Computed values

| crystal | space group | case | functional | remark | result |
|---|---|---|---|---|---|
| H₂O oxidative addition at Ir(Me-amd)(CO)₂ forming IrH(Me-amd)(OH)(CO)₂ in the gas phase | - | Me-amd: N,N'-dimethylacetamidinate | PBE0-D3(BJ)//ωB97X-D3(BJ) | the same calculation in ωB97M-V missed its lab check on activation energies | enthalpy of the singlet transition state relative to the separated reactants at 298 K 150.2 kJ mol⁻¹ |
| ZnO (P63mc) at a doping level of 1.2×10²¹ cm⁻³ (2.78% substitution of Zn by P) | - | supercell with periodic neutral dopants, lattice constants from r2SCAN for the undoped host, m site, no spin-orbit | TASK on r²SCAN geometries | the same calculation in HSE06 missed its lab check; another form is close in energy, and other methods may prefer it | EF − EV 3.182 eV; shift of the absorption edge to higher energy 1.255 eV; optical (conductivity) effective mass of electrons 0.498 mₑ; unscreened plasma energy ħω_p 1.81 eV |
| bare InP(110) | - | etch step CF3I(g) → CF3 (on 1 In) + I (on 1 P) (CF3I breaking its C-I bond), 1.47 nm² cell | r²SCAN+rVV10 | - | ZPE correction to the activation energy from the adsorbed state -0.04 eV; change in zero-point energy from the separated reactants to the transition state -0.03 eV; ΔZPE of adsorption before reaction 0.01 eV; zero-point correction to ΔEr, infinitely separated reactants to product -0.01 eV |
| unsupported 10-cation-layer (011) slab cleaved from ferroelectric o-ZrO₂ (Pca21) | - | uncapped clean surfaces, c-axis polar | r²SCAN+rVV10 | not checked against measurements; it may have no barrier to the lower form; only metastable | mean bond length in cation plane 1 from the P+ surface 2.040 Å; mean bond length in cation plane 2 from the P+ surface 2.132 Å; mean bond length in cation plane 3 from the P+ surface 2.137 Å; mean bond length in cation plane 4 from the P+ surface 2.139 Å; mean bond length in cation plane 5 from the P+ surface 2.133 Å; mean bond length in cation plane 6 from the P+ surface 2.133 Å |
| an O vacancy in amorphous In-Zn oxide (In:Zn = 5:1) | - | 174-atom sample no. 7 | HSE06 (relaxed in HSE06) + transition-state theory with r²SCAN prefactors | a learned potential made the glass; not checked against measurements; corrected for the glass's own relaxation | log10 of the defect diffusion coefficient in cm²/s for charge state +2 at 100 °C -13.2; log10 of the defect diffusion coefficient in cm²/s for charge state +2 at 200 °C -10.7 |
| P diffusion along the coincidence interface of Mo(001) with TiN(001) | - | domain-matched at 8:9 surface unit cells, 45° twist, TiN carrying strains of -0.7% and -0.7% | DFT (PBEsol) | the same calculation in r2SCAN missed its lab check; an idealized interface | P–V pair migration energy along [010] (Mo sites) 2.50 eV; P–V pair migration energy along [1̄00] (Mo sites) 2.50 eV; energy barrier for P interstitial or interstitialcy migration along [010] 2.31 eV; energy barrier for P interstitial or interstitialcy migration along [1̄00] 2.31 eV |
| fluorine-terminated rutile SnO₂(110), terminal F 4.7 nm⁻², bridging F 4.7 nm⁻² | - | etch step *SnF2 + *O + HF(g) + HF(g) → *SnF2-F + *O-H + HF(g) (HF splitting its H-F bond over SnF2 and O, with a second HF as the proton's relay), initial Sn coordination: O at 2.02, O at 2.02, O at 2.03, O at 2.03, F at 2.08, F at 2.08 Å, lateral cell area 1.29 nm² | rev-vdW-DF2//r²SCAN+rVV10 | not checked against measurements; sensitive to the slab's thickness | activation barrier relative to the adsorbed reactants 1.15 eV; TS energy relative to isolated reactants 0.46 eV; reverse barrier height measured from the adsorbed product state 0.01 eV; overall barrier height (greatest energy of any state above any preceding one, desorption steps included) 1.76 eV |
| amorphous oxide with a metal composition of In:Ga:Zn = 1:1:2 | - | In atom (with a share of the trapped electrons; neighbours O at 2.14, 2.16, 2.18 and 2.32 Å; nearest metal Ga at 2.58 Å; 4.2 Å from the defect) at interstitial H (charge -1; as a hydroxyl; nearest metals Zn at 2.5 Å, Ga at 2.5 Å, Zn at 2.6 Å, Ga at 2.7 Å and Zn at 2.8 Å) | r²SCAN ΔSCF | not checked against measurements; a learned potential made the glass; metals trap two of the electrons, and in HSE06 such forms are almost never as stable as charge +1; includes a lasting rearrangement of the glass; without the cell's charged background, about 0.2 eV higher per unit of positive charge | In 3d binding energy relative to the average for indium in the defect-free film -0.32 eV |
| MoN (molybdenum mononitride) | Pnma | Be diffusion by exchange with a vacancy, substituting for Mo, with an Mo vacancy partner, cell setting b < c < a | optB86b-vdW on r²SCAN geometries | not checked against measurements; the perfect host can distort, which makes this less sure; a structure wasn't relaxed in its final electronic state; activation energies built on it missed their lab check | Em along [010] 3.17 eV; upper limit on the migration energy for diffusion in all three dimensions 3.45 eV; E_saddle,max (solute hops) − E_min (solute–vacancy pair) 3.17 eV |
| a-C:H network whose H atomic fraction is 36% (represented by C₉₆H₅₄) | - | reaction C=C + HCl → C(Cl)-CH of one molecule with one C=C bond, typical 1.36 Å C=C double bond, with 3 C on the attacked C and 3 C on the other C at 117° and 117° to it | PBE0-D3(BJ) on r²SCAN+rVV10 geometries | the same calculation in r2SCAN+rVV10 missed its lab check on reaction energies; the glass is a bond-switching model | energy of the product minus that of the free molecule plus the empty glass 1.16 eV |
| InAl3As4 | P-43m | interstitial Zn, an ordered alloy, with the pure elements as reservoirs | r²SCAN with HSE06 band edges | a lower state may be missing; not checked against measurements | formation energy with the Fermi level at midgap 2.06 eV; most stable charge state with the Fermi level at midgap 2 e |
| amorphous GaZnO_x (Ga/Zn = 1/2) | - | Zn atom (bonded to 4 O; 2.44 Å from the defect) at interstitial H (charge -1; as a hydroxyl; nearest metals Ga at 2.3 Å, Zn at 2.4 Å, Zn at 2.6 Å, Zn at 2.7 Å and Zn at 3.0 Å) | r2SCAN meta-GGA | such values missed their lab check; a learned potential made the glass; metals trap two of the electrons, and in HSE06 such forms are almost never as stable as charge +1; includes a lasting rearrangement of the glass | ⁶⁷Zn NMR quadrupolar coupling parameter C_Q -23.6 MHz; quadrupole asymmetry parameter η 0.53 |
| the gas-phase dissociative electron attachment e⁻ + BCpMe2 → BMe2 + Cp⁻ | - | - | r²SCAN-D4//ωB97X-D3(BJ) | not checked against measurements | 0 K thermochemical threshold energy 1.68 eV |
| oxidation of the Si-Si bond in the SiF₃-Si(GeH₃)₃ cluster (a model for SiGe) by the HO₂⁻ anion in aqueous medium | - | alternative path (not the lowest found) via multi-step oxidation, 3 extra explicit waters, 1 M etchant | ωB97M-V/SMD//B3LYP-D4 | this method missed its lab check; rough, as a constrained structure stands in for a saddle | maximum Gibbs energy rise from the reactants or any minimum to a later transition state at 25 °C 60.8 kJ mol⁻¹ |
| β-Si₃N₄(101̄0) bearing 4.5 NH₂ and 4.5 NH per nm², following the adsorption of 1.5 HF per nm² | - | 1.32 nm² surface cell | r²SCAN+rVV10 | from a provisional projection | mean ICOHP in the starting surface of the silicon–nitrogen back bonds that remain intact, surface Si subsequently bonded to 1 added F -8.15 eV; ICOHP_avg,after of retained Si–N back bonds for surface Si coordinated by 1 added F -8.60 eV |
| aqueous oxidation of the Si-H bond of SiH2(CH3)-H (a cluster model of hydrogen-rich SiC or SiCO) by peracetic acid | - | stepwise oxidation mechanism, 3 additional explicit waters, etchant concentration 1 mol/L | r²SCAN-D4/SMD//B3LYP-D4 | this method missed its lab check | maximum Gibbs energy rise from the reactants or any minimum to a later transition state at 25 °C 118.5 kJ mol⁻¹; lg(k/s⁻¹) per bond from Eyring theory at 25 °C and c(etchant) = 1 mol/L -8.0 |
| amorphous oxide with a metal composition of In:Ga:Zn = 3:1:2 | - | In atom (bonded to 6 O; to 5 O without the defect; 3.99 Å from the defect) at an O vacancy holding two H (charge 0; as two H on metals; the missing O was bonded to 4 In; nearest metals In at 2.1 Å, In at 2.2 Å, In at 2.5 Å, In at 2.5 Å and Ga at 3.6 Å) | r2SCAN meta-GGA | such values missed their lab check, which had only other elements; a learned potential made the glass | ¹¹⁵In NQCC (C_Q) -374 MHz; quadrupole asymmetry parameter η 0.39 |
| dissociation of adsorbed HCOOH into COOH* and H* on Ru(101̄5) carrying 0.6 p-cymene per nm² | - | 1.69 nm² cell, cymene: p-cymene | RPBE//rev-vdW-DF2 | an adsorbed state may be short-lived; the search may have missed a lower arrangement of the layer | activation energy from the adsorbed reactant 0.28 eV |
| zinc-blende gallium monoarsenide | F4̄3m | complex of As-site C and an As-on-Ga antisite (CAs–AsGa), charge +1, atom: Ga with 1 C at 2.12 Å and 3 As at 2.50 to 2.52 Å, 2.1 Å from the defect | HSE06 ΔSCF on r²SCAN geometries | such values missed their lab check, which had only other elements; one k-point can split like atoms by about 0.3 eV | ΔBE(Ga 2p) vs. defect-free bulk 0.27 eV |
| Te on Si's site near the interface of pseudomorphic Si0.75Ge0.25 on Si(001) | - | 2.0 Å into the Si from interface 1, Si coordination 4 | TASK | one site in one model; the same calculation in HSE06 missed its lab check | thermodynamic charge transition level ε(+2/+1) referenced to the Si₀.₇₅Ge₀.₂₅ valence band maximum 0.32 eV; thermodynamic charge transition level ε(+1/0) referenced to the Si₀.₇₅Ge₀.₂₅ valence band maximum 0.62 eV |
| tetragonal (P42/nmc) ZrO2 with Al on 6.25% of the cation sites and Ta on 6.25% of the cation sites | - | clamped to the polar phase's (001) plane at 0% biaxial strain, in its own lowest orientation, one quasi-random Zr28Al2Ta2O64 cell | r²SCAN+rVV10 | this method missed its lab check | relative energy with respect to the ferroelectric Pca2_1 film 3.7 meV per formula unit |
| A-lanthanum sesquioxide | - | La-site Fe (FeLa), charge +3, spin 2, about C1 symmetry, nucleus: O with 1 Fe at 1.70 Å and 3 La at 2.65 to 2.94 Å, 1.7 Å from the atom with the most spin | r²SCAN on HSE06 geometries | this charge is never the stable one; a lower, rearranged state exists; in a test radical the isotropic part was over 25% off the all-electron value | isotropic hyperfine interaction with the oxygen-17 nucleus -11.3 MHz; anisotropic part b of the ¹⁷O hyperfine interaction (A∥ = a_iso + 2b) 7.83 MHz |
| F-43m AlSb containing 2.7×10²⁰ cm⁻³ of Cd_Al defects (1.56% of Al sites) | - | periodically arranged neutral impurities, cell dimensions from r2SCAN+rVV10 for the undoped crystal, no spin-orbit interaction | LAK on r²SCAN geometries | not checked against measurements | valence-band shift ΔEv relative to the undoped crystal, aligned at the host cores 0.087 eV; VBM spectral weight 86 %; VBM weight on Cd 2.6 %; ΔE_CBM (doped minus undoped, host cores aligned) 0.023 eV; unfolded spectral weight of the conduction band minimum 99 %; proportion of the CBM wavefunction residing on Cd 0.4 % |
| cyclo[CCHCHCHCH] adsorbed on Al/Ir-terminated IrAl(110) precovered with 4.9 AlCl per nm² | - | 1.02 nm² cell | r²SCAN+rVV10//rev-vdW-DF2 | the same calculation in rev-vdW-DF2 missed its lab check on clean surfaces; the layer rearranges into a higher form than its reference, and a lower one may exist | formation energy relative to CH₄(g) and H₂(g) 6.82 eV; ΔΔE_ads vs. clean surface (positive = weaker binding) 0.42 eV |
| cubic zinc-blende GaN with 8.33% of the cations substituted by Sr and 8.33% by Hf | - | cell and ions relaxed to zero stress, single Ga₄₀Sr₄Hf₄N₄₈ SQS cell | r²SCAN+rVV10 | - | effective coordination number of gallium 4.0; mean interatomic distance from Ga to its bonded neighbors 1.958 Å; effective coordination number of hafnium 4.0; mean interatomic distance from Hf to its bonded neighbors 2.055 Å; effective coordination number of strontium 3.9; mean interatomic distance from Sr to its bonded neighbors 2.399 Å |
| a single Al adatom on Cu(111) under 3% of biaxial tension | - | - | r²SCAN+rVV10 | not checked against measurements | ΔE_hop, easy direction 0.041 eV |
| cubic yttrium sesquioxide | Ia3̄ | Y-site Cu (CuY), charge -1, spin 1/2, on the Y site with 6 O at a mean 2.28 Å, about C1 symmetry, nucleus: Cu with 4 O at 1.96 to 2.13 Å, part of the defect and with the most spin | PBEsol on HSE06 geometries | - | net unpaired spin inside the atomic Voronoi polyhedron 0.572 electrons |
| bare Rh(111) substrate | - | ordered monolayer of the phosphonic acid C2H7O3P (R-PO(OH)2 → RPO3H* + ½ H2, R = ethyl), Γ = 4.02 molecules nm⁻², 1/cell | rev-vdW-DF2 | this kind of calculation missed its lab check | d_SAM (top uncoated-surface atom to top adsorbate atom, excl. H) 4.5 Å |
| molybdenite (moly disulfide) | P6₃/mmc | S-site N (NS), 2H, expt. lattice, q = -1, defect point group C_3v | RPBE | - | average distance between the defect N atom and 3 neighboring Mo atoms 2.030 Å |
| alpha-quartz SiO2 | P3221 | Ga on Si's site next to Ga on Si's site, charge -1, spin 1/2, about C1 symmetry, nucleus: O with 1 Si at 1.59 Å and 1 Ga at 1.78 Å, 2.84 Å from the atom with the most spin | HSE06 hybrid DFT | - | isotropic hyperfine interaction with the oxygen-17 nucleus -5.12 MHz; anisotropic part b of the ¹⁷O hyperfine interaction (A∥ = a_iso + 2b) -3.78 MHz; ¹⁷O NQCC -4.85 MHz; η 0.36; net unpaired spin inside the atomic Voronoi polyhedron 0.019 electrons; l = 0 projected spin population in the atom's PAW sphere 0.001 electrons |
| amorphous oxide with a metal composition of In:Ga:Zn = 1:3:6 | - | 11 O atoms (those within 4 Å of the defect) at interstitial H (charge -1; as H on metal; nearest metals Zn at 1.6 Å, Zn at 1.7 Å, Zn at 2.8 Å, Zn at 2.8 Å and Ga at 2.9 Å) | r2SCAN meta-GGA | not checked against measurements; a learned potential made the glass; usually not the lowest form at this charge; includes a lasting rearrangement of the glass; without the cell's charged background, about 0.2 eV higher per unit of positive charge | mean O 1s binding energy shift in the initial-state approximation, relative to the same atoms without the defect -0.15 eV |
| ferroelectric LiNbO3 | R3c | Ag on Li's site | HSE06 hybrid DFT | this charge state isn't settled | nearest-neighbour Ag–O distance, charge state -1 2.20 Å; Δr(Ag) from the lattice site, q = -1 0.53 Å |